Calculated properties

When Cd4LaCa3Si4 [C2/m] is calculated with DFT (r2SCAN) (remark: doubtful: the cell and its end members may not have kept one structure), the energy of mixing from LaCdSi and CaCdSi in the P63/mmc structure is 10.57 meV/atom.